DFT results

According to DFT-PBEsol, an adsorbed niobium cluster of 6 atoms on clean α-Al2O3(0001) (putative global minimum, unreacted with the surface) (remark: the same calculation in r2SCAN+rVV10 missed its lab check) has an energy released per atom when isolated adatoms aggregate into the cluster (positive if exothermic) of 2.23 eV, a dissociation energy for loss of one atom as an isolated adatom of 2.55 eV, an energy per metal atom referenced to the bulk phase of the metal of 1.97 eV, an E_4 + E_2 − E_N (adsorbed clusters, N the total number of atoms) of 3.57 eV and an E_3 + E_3 − E_N (adsorbed clusters, N the total number of atoms) of 2.97 eV.

According to DFT-PBEsol, Mg_5 on hydroxylated monoclinic HfO2(-111), terminal OH density 2.3 nm⁻², bridging OH density 2.3 nm⁻² (putative global minimum, unreacted with the surface) (remark: the same calculation in r2SCAN+rVV10 missed its lab check) has an energy released per atom when isolated adatoms aggregate into the cluster (positive if exothermic) of 0.36 eV, an energy per metal atom referenced to the bulk phase of the metal of 0.70 eV, an E_b = (E_slab + n E_atom − E_cluster/slab)/n of 1.01 eV and an E_3 + E_2 − E_N (adsorbed clusters, N the total number of atoms) of 0.47 eV.

According to rev-vdW-DF2, a supported Re5 cluster on the bare (10-10) facet of ZnO in the wurtzite (B4) structure (putative global minimum, unreacted with the surface) (remark: the same calculation in r2SCAN+rVV10 missed its lab check; rests on an intact structure that is metastable against reacting with the surface) has an energy released per atom when isolated adatoms aggregate into the cluster (positive if exothermic) of 3.47 eV, a dissociation energy for loss of one atom as an isolated adatom of 4.27 eV, an energy per metal atom referenced to the bulk phase of the metal of 2.73 eV, an E_b = (E_slab + n E_atom − E_cluster/slab)/n of 5.35 eV and an E_3 + E_2 − E_N (adsorbed clusters, N the total number of atoms) of 4.71 eV.

At the r2SCAN+rVV10 level, 6-atom Au cluster on CH3-covered Si(111) with full coverage of one CH3 on each top-layer Si atom (putative global minimum, unreacted with the surface) (remark: this method missed its lab check; may include a change of the surface itself; an atom lies within the surface; includes the cost of raising sunken adatoms to the surface; the intact adatom is only metastable; rests on an intact structure that is metastable against reacting with the surface) shows an energy released per atom when isolated adatoms aggregate into the cluster (positive if exothermic) of 1.67 eV.

According to r2SCAN+rVV10, Ni_3 cluster on β-Si3N4(10-10) with 4.5 NH2 and 4.5 NH groups per nm² (putative global minimum, unreacted with the surface) (remark: this method missed its lab check; may include a change of the surface itself; an atom lies within the surface; the flat form isn't level) has an energy released per atom when isolated adatoms aggregate into the cluster (positive if exothermic) of 1.07 eV, an energy per metal atom referenced to the bulk phase of the metal of 2.16 eV and an E_b = (E_slab + n E_atom − E_cluster/slab)/n of 2.69 eV.

At the rev-vdW-DF2 level, W_3 cluster on the bare (0001) surface of hexagonal La2O3 (putative global minimum, unreacted with the surface) (remark: the same calculation in r2SCAN+rVV10 missed its lab check) shows an energy released per atom when isolated adatoms aggregate into the cluster (positive if exothermic) of 2.26 eV, a dissociation energy for loss of one atom as an isolated adatom of 3.67 eV, an energy per metal atom referenced to the bulk phase of the metal of 3.60 eV and an E_b = (E_slab + n E_atom − E_cluster/slab)/n of 5.14 eV.

According to r2SCAN+rVV10, Co_5/m-ZrO2(-111) (clean surface) (putative global minimum, unreacted with the surface) (remark: this method missed its lab check; rests on an intact structure that is metastable against reacting with the surface) has an energy released per atom when isolated adatoms aggregate into the cluster (positive if exothermic) of 1.12 eV and a dissociation energy for loss of one atom as an isolated adatom of 1.56 eV.

At the rev-vdW-DF2 level, the Ru_6 cluster on α-cristobalite SiO2(101) (2.4 OSiMe3/nm², 2.4 OH/nm²) (putative global minimum, unreacted with the surface) (remark: the same calculation in r2SCAN+rVV10 missed its lab check; may include a change of the surface itself; an atom lies within the surface; rests on an intact structure that is metastable against reacting with the surface) shows an energy released per atom when isolated adatoms aggregate into the cluster (positive if exothermic) of 3.07 eV, a dissociation energy for loss of one atom as an isolated adatom of 4.04 eV, an E_4 + E_2 − E_N (adsorbed clusters, N the total number of atoms) of 5.46 eV and an E_3 + E_3 − E_N (adsorbed clusters, N the total number of atoms) of 5.95 eV.